DFT results

tetragonal Cu$_{2}$NiPt (P4/mmm, No. 123)
functional: DFT (r2SCAN)
density of states within about 0.2 eV of the Fermi energy: 1.046 states/eV per atom
intraband plasma frequency ω$_{p}$ (isotropic average): 6.097 eV
in-plane Drude plasma frequency: 6.460 eV
c-axis Drude plasma frequency: 5.297 eV
⟨ρλ⟩ (orientational average): 7.167 10⁻¹⁶ Ω m²
basal-plane resistivity scaling figure of merit (ρ$_{0λ}$): 6.262 10⁻¹⁶ Ω m²

tetragonal Ga$_{2}$Nb$_{6}$C (P4/mmm, No. 123)
functional: MACE-MPA-0 (machine-learned potential)
cell volume per atom: 16.1 A^3/atom

RbKAs2F8 (C2)
functional: BEEF-vdW
cell volume per atom: 19.7 A^3/atom

orthorhombic NbTaVC$_{3}$ (Imm2, No. 44)
functional: DFT (PBEsol)
remark: without LO-TO splitting
highest-frequency Γ mode without LO–TO splitting: 694 1/cm

orthorhombic ordered AlSb$_{0.25}$P$_{0.75}$ (Amm2, No. 38)
functional: PET-OMat-S+D3(BJ) (machine-learned potential)
cell volume per atom: 22.2 A^3/atom

tetragonal Bi$_{2}$Sr$_{2}$Ba$_{2}$O (I4/mmm, No. 139)
functional: hybrid DFT (HSE06)
remark: doubtful: the cell and its end members may not have kept one structure
energy of mixing ΔE$_{mix}$ (reference states: Ba$_{4}$Bi$_{2}$O and Sr$_{4}$Bi$_{2}$O, both in space group I4/mmm): 83.47 meV atom⁻¹

trigonal ZnCd$_{2}$Mg$_{3}$Se$_{6}$ (P3m1, No. 156), on the lattice of Mg3Cd2ZnS6
functional: DFT-LDA
calculated band-gap energy: 1.18 eV

trigonal PtLaI (P$\bar{3}$m1, No. 164)
functional: DFT-LDA
harmonic mean of the directional hole effective masses: 0.694 mₑ